Crystal	System	Theory	Closest Si-O separation at the solute atom [angstrom]	q_Bader of the Si solute [e]	Si solute Voronoi volume [Å3]
Si-substituted Hf site at the (-111) twin boundary of monoclinic-phase HfO2	most stable site, charge 0, one solute atom per 1.32 nm²	r²SCAN	1.63	3.30	7.6